{"formula": "LiSi₂B", "sg": "P4₂/nmc", "case": "at 300 K", "xc": "r2SCAN", "κL [W/m-K]": 14, "monoisotopic lattice thermal conductivity [W/m-K]": 14, "lattice contribution to the thermal conductivity with 100 nm grains [W/m-K]": 8.4, "lattice thermal diffusivity αL [mm²/s]": 5.8, "isochoric heat capacity per unit volume [MJ/(m³ K)]": 2.38, "mode-heat-capacity-weighted average anharmonic linewidth as a percentage of frequency": 0.92}
{"formula": "CoIn2TeO8", "sg": "Cmmm", "case": "at 300 K", "xc": "r2SCAN+U", "κL [W/m-K]": 9.5, "monoisotopic lattice thermal conductivity [W/m-K]": 9.6, "lattice contribution to the thermal conductivity with 100 nm grains [W/m-K]": 7.2, "lattice thermal diffusivity αL [mm²/s]": 3.5, "isochoric heat capacity per unit volume [MJ/(m³ K)]": 2.72, "mode-heat-capacity-weighted average anharmonic linewidth as a percentage of frequency": 2.4}
{"formula": "FeSn(BO3)2", "sg": "P-1", "case": "at 300 K", "xc": "r2SCAN+U", "κL [W/m-K]": 13, "monoisotopic lattice thermal conductivity [W/m-K]": 14, "lattice contribution to the thermal conductivity with 100 nm grains [W/m-K]": 8.1, "lattice thermal diffusivity αL [mm²/s]": 5.0, "isochoric heat capacity per unit volume [MJ/(m³ K)]": 2.63, "mode-heat-capacity-weighted average anharmonic linewidth as a percentage of frequency": 1.0}
{"formula": "TiTaV₂O₆", "sg": "P1", "case": "at 600 K", "xc": "r2SCAN+U", "κph ∥ a [W/m-K]": 5.1, "phonon thermal conductivity along b [W/m-K]": 5.3, "κ_lat (c axis) [W/m-K]": 6.0}